Simulation summary

Task: estimate the HSE result for C-site P neighboring a C self-interstitial in 4H-carborundum (on the quasi-cubic site of C, net spin 1 μB at charge +2 and 0 μB at charge +1, in a metastable form at charge +1) (remark: the pair isn't bound at some charges).
Answer: mass-weighted displacement ΔQ between the charge states (+2/+1) 1.51 amu^½ Å and largest displacement of an atom between the charge states (+2/+1) 0.33 Å

Q: What does ωB97M-V//ωB97X-D3(BJ) give for the gas-phase dissociation In(allyl)Me2⁻ → InMe2 + allyl⁻ (remark: not checked against measurements)?
A: The dissociation energy at 0 K is 2.07 eV.

Q: What does HSE06 on r2SCAN geometries give for carbon-doped InAlP2 (P-4m2) with [C_Al] = 1.4×10²¹ cm⁻³ (12.5% of that sublattice) (ordered alloy, periodic array of neutral dopants, at the undoped r2SCAN lattice, site symmetry m, no spin-orbit coupling) (remark: not checked against measurements; another form is close in energy, and other methods may prefer it; one dopant per cell can't show mixed charge states)?
A: The number of free carriers per dopant in the host's bands is 0.00.

Task: estimate the rev-vdW-DF2 with HSE06 band edges result for Al-site Ni in luzonite AlGa3As4 [P-43m] (an ordered alloy, with the pure elements as reservoirs) (remark: not checked against measurements).
Answer: formation energy with Fermi level in mid gap 1.87 eV and most stable charge with Fermi level in mid gap -1 e

Task: estimate the GGA-PBEsol result for a single H adatom on Rh(100) (remark: the same calculation in r2SCAN+rVV10 missed its lab check on barriers).
Answer: hopping diffusion barrier in the easiest direction 0.031 eV

Task: estimate the PBEsol + non-self-consistent spin-orbit coupling on rescaled r2SCAN geometries result for a suspended (111)-oriented film, 0.76 nm in thickness, of OsSi (osmium monosilicide) [Pm-3m] (9 atomic layers, both faces Si-terminated, 300 K, current along [1-21]) (remark: not checked against measurements).
Answer: ballistic conductance per width 5.84 G₀/nm, ballistic conductance per cross-sectional area 0.593 ×10¹⁵ S/m², ratio to the bulk's ballistic conductance per area 1.73 and ratio to the bulk's conductivity (at the same constant relaxation time) 1.01

Q: What does RPBE on rescaled r2SCAN geometries give for N at a vacancy trap on the Ti sublattice of TiSi2 (titanium disilicide) [Cmcm] (remark: not checked against measurements)?
A: The log10 of the vacancies per host atom needed to trap half of the N (100 °C) is -13.7, the log10 of the vacancies per host atom needed to trap half of the N (400 °C) is -7.9 and the log10 of the vacancies per host atom needed to trap half of the N (800 °C) is -5.3.

Q: What does RPBE give for Ni at the bcc Mo Σ5 (210)[001] symmetric tilt GB (one solute atom per 0.89 nm²) (remark: only its sign in r2SCAN was checked against measurements)?
A: The Rice-Wang change in the work of separation per solute atom (negative if embrittling) (solute at its most stable site on either fracture surface) is -0.19 eV.

Q: What does r2SCAN-D4/SMD//B3LYP-D4 give for the reaction of H3PO4 with Si(OH)2F–OSiH3 (model compound for SiO2) that cleaves the Si–O linkage in aqueous solution (4 further explicit waters, etchant at 1 mol/L, an alternative to the lowest path found, associative path) (remark: this method missed its lab check)?
A: The Gibbs energy barrier at 25 °C (largest rise from the reactants or any minimum reached first) is 57.3 kJ/mol.

Task: estimate the r2SCAN molecular dynamics result for one impact of a neutral 15 eV Ar atom on restructured form of amorphous Al2O3 with F (incident along the normal, aimed at a point 0.1 Å from the highest atom, which is F, on a line that passes 0.07 Å from F 1.3 Å above the top and 0.98 Å from Al at the top, slab at 0 K) (remark: not checked against measurements; one trajectory, not a mean; a learned potential made the glass).
Answer: exit angle of the reflected Ar (from the normal) 49 degrees and scattering angle of the reflected Ar (from its incident direction) 131 degrees

Task: estimate the PBE0-D3(BJ)//ωB97X-D3(BJ) result for the protolytic elimination of HCl from AlCl3 + CH3CH2OH to form Al(CH3CH2O)Cl2 in the gas phase.
Answer: reaction enthalpy at 298 K 17.4 kJ/mol

Q: What does DD-RSH-CAM give for Nb on Ge's site in cristobalite-like GeSe2 [I-42d] (remark: less sure for a partly filled d or f shell; this method missed its lab check)?
A: The transition level above valence band (+1/0) is 0.94 eV, the transition level below conduction band (+1/0) is 1.92 eV, the transition level above valence band (0/-2) is 2.06 eV and the transition level below conduction band (0/-2) is 0.80 eV.

Task: estimate the PBEsol ΔSCF on r2SCAN+rVV10 geometries result for a Si atom (in C3H9Si; bonded to 3 C, and to O of the surface) of reacted SiMe3Cl (split into C3H9Si (on O) and Cl (on La)) on bare hexagonal La2O3(0001) (coverage 0.83 per nm²) (remark: its lab check passed, but had no case like this; other products may be lower; a little less sure, as it converged slowly).
Answer: core-level Si 2p3/2 binding energy (from the vacuum level of the adsorbate-free surface, calibrated to one measured line) 105.42 eV

Q: What does LAK on r2SCAN geometries give for an O atom (bonded to 1 In and 2 Ga; 3.19 Å from the defect) at interstitial H (charge -1; as a hydroxyl; nearest metals Ga at 2.5 Å, In at 2.7 Å, Ga at 2.8 Å, Ga at 3.0 Å and In at 3.1 Å) in amorphous In-Ga oxide (In:Ga = 1:2) (remark: such values missed their lab check; a learned potential made the glass; metals trap two of the electrons, and in HSE06 such forms are almost never as stable as charge +1)?
A: The quadrupole coupling C_Q of ¹⁷O is 4.23 MHz.

Q: What does HSE give for vanadium (V, which isn't a vacancy) on Zr's site in monoclinic ZrO2 [P21/c] (charge +2, spin 1/2, about C1 symmetry, nucleus: V with 6 O at 1.71 to 2.35 Å, part of the defect, 2.86 Å from the atom with the most spin) (remark: a lower, rearranged state exists)?
A: The net spin on the atom (in its Voronoi cell) is -0.020 electrons, the net s spin on the atom (in its PAW sphere) is -0.001 electrons, the net p spin on the atom (in its PAW sphere) is -0.001 electrons and the net d spin on the atom (in its PAW sphere) is -0.019 electrons.

Task: estimate the rev-vdW-DF2//r2SCAN+rVV10 result for GaEt3 adsorbed on Si(110), with one H on each top Si atom (coverage 0.80 per nm², intact) (remark: not checked against measurements).
Answer: adsorption energy (negative if bound) -0.57 eV

Task: estimate the r²SCAN result for GaAs (space group F-43m) doped with 3.4×10²⁰ cm⁻³ Tl occupying 1.56% of the Ga sublattice (periodic array of neutral dopants, at the undoped r2SCAN lattice, no spin-orbit coupling) (remark: not checked against measurements).
Answer: energy of the conduction valley at L relative to the band edge (undoped host) 0.410 eV and change on doping in the energy of the conduction valley at L relative to the band edge 0.000 eV

Task: estimate the r2SCAN molecular dynamics result for a primary knock-on selenium atom in WSe2 (tungsten(IV) selenide) (2H polytype, bonded to 3 W, 150-atom cell at 0 K, at r2SCAN+rVV10's lattice, kicked along [0.8 -1 0.2 -0.14], 60° from pointing at a bonded neighbour, on a line that passes 1.5 Å from the Se atom 3.0 Å ahead, one trajectory after a recoil of 15.7 eV) (remark: may be off, as a trajectory didn't conserve energy well).
Answer: potential energy over the perfect crystal's (at 697.46 fs) 9.84 eV and potential energy over the perfect crystal's (at 1042.46 fs) 8.78 eV

Q: What does r2SCAN+rVV10 give for the reaction GeCl4(g) + H* → GeCl3* + HCl(g) (exchange with a surface group; the two bonds swap partners) at a surface Ge atom on Ge(110):H (1.36 nm² cell)?
A: The length of the new Ge-Ge bond in the product is 2.47 Å.

Task: estimate the PBEsol on r2SCAN geometries result for Ge diffusion by exchange with a vacancy in Re (rhenium) [P63/mmc] (on Re's site, paired with a vacancy of Re) (remark: not checked against measurements).
Answer: migration barrier (in all three dimensions) 1.79 eV, top of the highest hop in which the guest moves (above the lowest guest-vacancy pair) 0.83 eV and solute-vacancy binding energy (positive if they attract) 0.41 eV

Q: What does PBEsol ΔSCF on r2SCAN+rVV10 geometries give for a C atom (bonded to 3 H and N; one of 6 alike) of intact adsorbed Ga(NMe2)3 on amorphous InGaZnO4 with 6.9 OH per nm² (coverage 0.86 per nm²) (remark: its lab check passed, but had no case like this; one small patch, and a learned potential made the glass; the surface is metastable, as it has a lower form; a bond of the surface opens)?
A: The core-level C 1s binding energy (from the vacuum level of the adsorbate-free surface, calibrated to one measured line) is 290.63 eV.

Q: What does LC-ωPBE-D3(BJ)/SMD//B3LYP-D4 with no outer waters give for the aqueous conversion of [Ru(C3H2O4)(OH)(H2O)4]⁻ (octahedral, singlet, ligand bound by 1 carboxyl O) to [Ru(C3H2O4)(OH)(H2O)3]⁻ (octahedral, singlet, ligand bound by 2 carboxyl O) (balanced by liquid water; ligand, in any protonation state: malonate) (remark: not checked against measurements)?
A: The standard Gibbs energy change at 25 °C is -21.5 kJ/mol.

Q: What does BEEF-vdW on rev-vdW-DF2 geometries give for an ordered monolayer of the alcohol C10H5F17O (R-OH → RO* + ½ H2, R = 1H,1H,2H,2H-perfluorodecyl) on clean Cu(111) single-crystal surface (3.04 molecules per nm², 1 per cell) (remark: not checked against measurements)?
A: The reaction energy per molecule (from the uncoated surface and the gas, negative if favourable) is -0.79 eV and the work function of the uncoated surface is 4.98 eV.

Task: estimate the HISS result for interstitial H near the Al2SiO5/GaN(0001) interface (2.8 Å into the amorphous Al2SiO5 from interface 2, the N face, (000-1), of GaN against Al2SiO5, bonded to 1 O at charge +1, bonded to 1 Al at charge -1, Fermi level at the VBM of GaN, against H2 molecules) (remark: one site in one model; not checked against measurements).
Answer: formation energy (charge +1) -2.88 eV and formation energy (charge 0) 2.34 eV

Task: estimate the r²SCAN result for an O atom (bonded to 3 In and 1 Ga; 2.69 Å from the defect) at an O vacancy (charge +2; the missing O was bonded to 2 In and 2 Ga; nearest metals Ga at 2.3 Å, Ga at 2.3 Å, In at 2.4 Å, In at 2.4 Å and In at 3.6 Å) in amorphous indium-gallium oxide (2:1 In:Ga) (remark: not checked against measurements; a learned potential made the glass; without the cell's charged background, about 0.2 eV higher per unit of positive charge; with the core hole its sign may differ).
Answer: initial-state O 1s binding-energy shift (relative to its element's mean in the defect-free film) 0.65 eV and initial-state O 1s binding-energy shift (relative to the same atom without the defect) 0.34 eV

Q: What does r2SCAN+rVV10 give for P42/nmc tetragonal HfO2 containing 6.25% yttrium and 3.12% molybdenum on the metal sites (stress-free, one quasi-random Hf29Y2MoO64 cell) (remark: this method missed its lab check; the cell is held, and may deform if free; functionals disagree widely)?
A: The mean static permittivity (at fixed strain) is 53.1, the lowest principal static permittivity (at fixed strain) is 20.6, the middle principal static permittivity (at fixed strain) is 56.7 and the highest principal static permittivity (at fixed strain) is 81.9.

Q: What does r²SCAN give for an O atom (bonded to 4 In; 3.52 Å from the defect) at an O vacancy holding one H (charge -1; as H on metal; the missing O was bonded to 3 In; nearest metals In at 1.7 Å, In at 1.9 Å, In at 2.3 Å, Zn at 3.0 Å and In at 3.8 Å) in amorphous In-Zn oxide (In:Zn = 5:1) (remark: such values missed their lab check; a learned potential made the glass; it may ionize in a larger cell; metals trap two of the electrons, and in HSE06 such forms are almost never as stable as charge +1)?
A: The quadrupole coupling C_Q of ¹⁷O is -2.01 MHz and the field-gradient asymmetry η is 0.81.

Q: What does CCSD(T)//ωB97X-D3(BJ) give for the gas-phase dissociative ionization e⁻ + PMe2(OiPr) → PMe(OiPr) + CH3⁺ + 2 e⁻ (remark: not checked against measurements)?
A: The thermochemical threshold energy at 0 K is 12.82 eV.

Task: estimate the r²SCAN result for an extra K atom in amorphous Ta3N5 (Fermi level at mid-gap) (remark: not checked against measurements; a learned potential made the glass).
Answer: most stable charge state 1 e

Task: estimate the RPBE on r2SCAN geometries result for substitutional silver on an zirconium site in a-Ni50Zr50 (mean over sites) (remark: not checked against measurements; a learned potential made the glass; only 1 site gave a value; sites were chosen for an easy hop of the host's atom).
Answer: binding energy to a neighbouring Zr vacancy (positive if they attract) -0.11 eV and barrier to hop into a neighbouring Zr vacancy 0.36 eV

Task: estimate the r²SCAN result for an In vacancy near the interface of pseudomorphic In0.5Ga0.5As on InP(001) (0.8 Å into the InP from interface 1, at a site bonded to 2 As + 2 P, Fermi level at the VBM of In0.5Ga0.5As, against tetragonal In) (remark: one site in one model; the defect moves or rebonds away from this site; not converged with the cell's size; not checked against measurements).
Answer: formation energy (charge +1) 3.15 eV

Q: What does binary-encounter-Bethe (BEB) theory on Hartree-Fock orbitals with an ωB97M-V threshold give for gaseous Pt(MeCp) (name: (methylcyclopentadienyl)platinum) (remark: not checked against measurements)?
A: The electron-impact ionization rate coefficient (Maxwellian electrons, kT = 2 eV) is 1.5e-15 m³/s and the electron-impact ionization rate coefficient (Maxwellian electrons, kT = 3 eV) is 8.1e-15 m³/s.